Calculated properties

KLuTe2 (space group P63/mmc) by DFT (LDA) => calculated bandgap energy 0.99 eV
Cd₆Zn₄SeSTe₈ (space group P1), ε_biax = -0.5% in the (001) plane by hybrid DFT (HSE06) => calculated bandgap energy 1.64 eV
CsCl₃ (space group R3̄m) by hybrid DFT (HSE06) => calculated bandgap energy 4.12 eV
Sn₂Mn₂Sm (space group I4/mmm), in the SmMn₂Ge₂ lattice by hybrid DFT (HSE06) => calculated bandgap energy 0.00 eV
Ti2MoSeTe5 (space group Cm) by r²SCAN+rVV10 => calculated bandgap energy 0.00 eV
Ti6AlGa2N3 (space group C2/c) by hybrid DFT (HSE06) => calculated bandgap energy 0.00 eV
HgN3 (space group P21/c) by GLLB-SC => calculated bandgap energy 3.34 eV
zirconium trisulphide (space group P2₁/m), +2.25% [001]/[010] shear strain by DFT (r2SCAN) => calculated bandgap energy 1.44 eV [measured: unstrained ZrS3 (monoclinic, P21/m): optical gap = 2.17 eV (single crystal, optical transmission)]